DFT results

## a-GaZnO (Ga:Zn = 5:1), Ga atom (neighbours O at 1.88, 1.91, 1.95, 1.96 and 1.98 Å; nearest metal Ga at 2.71 Å), sample 3, generated by quenching, no defect introduced
LAK ΔSCF on r2SCAN geometries results
remark: not checked against measurements; a learned potential made the glass
Ga 2p chemical shift in binding energy, referenced to the average of all Ga sites in the defect-free film: -0.18 eV

## a-InGaO (In:Ga = 1:5), Ga atom (with a share of the trapped electrons; neighbours O at 1.91, 1.94 and 1.95 Å; nearest metal Ga at 2.43 Å; 1.55 Å from the defect) at an O vacancy with one H 2.9 Å away (charge -1; as H on metal; the missing O was bonded to 4 Ga; the metals nearest to the vacant site are Ga at 1.4 Å, Ga at 1.5 Å, Ga at 2.4 Å, Ga at 3.5 Å and Ga at 3.8 Å)
LAK ΔSCF on r2SCAN geometries results
remark: not checked against measurements; a learned potential made the glass; metals trap two of the electrons, and in HSE06 such forms are almost never as stable as charge +1; without the cell's charged background, about 0.2 eV higher per unit of positive charge
Ga 2p chemical shift in binding energy, referenced to the average of all Ga sites in the defect-free film: -0.32 eV

## a-GaZnO (Ga:Zn = 1:1), Ga atom (neighbours O at 1.83, 1.86, 1.86 and 1.87 Å; nearest metal Ga at 2.91 Å; 2.4 Å from the defect) at interstitial H (charge +1; as a hydroxyl; nearest metals Ga at 2.4 Å, Zn at 2.4 Å, Ga at 2.7 Å, Ga at 2.7 Å and Zn at 2.9 Å)
HSE06 ΔSCF on r2SCAN geometries results
remark: not checked against measurements; a learned potential made the glass; includes a lasting rearrangement of the glass; without the cell's charged background, about 0.2 eV higher per unit of positive charge
Ga 2p chemical shift in binding energy, referenced to the average of all Ga sites in the defect-free film: 0.52 eV

## a-GaZnO (Ga:Zn = 2:1), Ga atom (neighbours O at 1.90, 1.92, 1.93, 1.97 and 2.00 Å; nearest metal Zn at 2.96 Å; 3.78 Å from the defect) at an O vacancy (charge +2; the missing O was bonded to 2 Ga and 1 Zn; nearest metals Zn at 1.7 Å, Ga at 2.2 Å, Ga at 2.6 Å, Ga at 3.1 Å and Zn at 3.1 Å)
r2SCAN ΔSCF results
remark: not checked against measurements; a learned potential made the glass; includes a lasting rearrangement of the glass; without the cell's charged background, about 0.2 eV higher per unit of positive charge
Ga 2p chemical shift in binding energy, referenced to the average of all Ga sites in the defect-free film: -0.18 eV

## fully strained Al0.25Ga0.75N epilayer on GaN(0001), Ga atom (bonded to 3 N at 1.94 Å; 2.0 Å from the defect's centre; 3.5 Å into the Al0.25Ga0.75N from the interface at the N face (000-1) of GaN) at an N vacancy (charge +1; 4.1 Å into the Al0.25Ga0.75N from the interface at the N face (000-1) of GaN) in a stack
r2SCAN ΔSCF on HSE06 geometries results
remark: atoms' shifts narrowly missed their lab check; one small model of the interface; the alloy is an ordered stand-in
change in the same atom's Ga 2p binding energy on introducing the defect: 0.50 eV

## SiO2 on polar-face GaN, Ga atom (bonded to 3 N at 1.86 Å; 2.4 Å from the defect's centre; 3.2 Å into the GaN from the interface at the Ga face (0001) of GaN) at an N vacancy (charge +3; 3.9 Å into the GaN from the interface at the Ga face (0001) of GaN) in a stack
r2SCAN ΔSCF on HSE06 geometries results
remark: atoms' shifts narrowly missed their lab check; one small model of the interface; an unsure alignment; a final state kept from drawing electrons into an empty level
change in the same atom's Ga 2p binding energy on introducing the defect: 1.90 eV

## amorphous In-Ga-Zn-O (In:Ga:Zn = 1:2:1), Ga atom (neighbours O at 1.83, 1.90 and 1.93 Å; H at 1.54 Å; nearest metal Zn at 2.82 Å; 1.54 Å from the defect) at an O vacancy holding one H (charge +1; as H on metal; the missing O was bonded to 1 In and 2 Ga; nearest metals Ga at 1.7 Å, In at 2.7 Å, Ga at 2.9 Å, Ga at 3.0 Å and Zn at 3.1 Å)
r2SCAN ΔSCF results
remark: not checked against measurements; a learned potential made the glass; without the cell's charged background, about 0.2 eV higher per unit of positive charge
Ga 2p chemical shift in binding energy, referenced to the average of all Ga sites in the defect-free film: -0.14 eV

## Al2O3/cation-terminated In0.5Ga0.5As(001), Ga atom (bonded to 1 O at 1.83 Å and 2 As at 2.45 to 2.47 Å; 3.2 Å from the defect's centre; 0.6 Å into the In0.5Ga0.5As from the interface) at an O vacancy (charge 0; 0.8 Å into the amorphous Al2O3 from the interface) in a stack
r2SCAN ΔSCF on HSE06 geometries results
remark: atoms' shifts narrowly missed their lab check; one small model of the interface; the alloy is an ordered stand-in; atoms move off their sites
Ga 2p binding energy minus its average over interior sites of the In0.5Ga0.5As without the defect: 0.71 eV

## amorphous In-Ga-Zn-O (In:Ga:Zn = 1:4:1), Ga atom (neighbours O at 1.84, 1.88, 1.93, 1.94 and 2.17 Å; nearest metal Zn at 2.90 Å; 2.62 Å from the defect) at interstitial H (charge +1; as a hydroxyl; nearest metals Zn at 2.5 Å, Ga at 2.5 Å, Ga at 2.6 Å, Zn at 2.6 Å and Ga at 2.7 Å)
LAK ΔSCF on r2SCAN geometries results
remark: not checked against measurements; a learned potential made the glass; without the cell's charged background, about 0.2 eV higher per unit of positive charge
Ga 2p chemical shift in binding energy, referenced to the average of all Ga sites in the defect-free film: 0.26 eV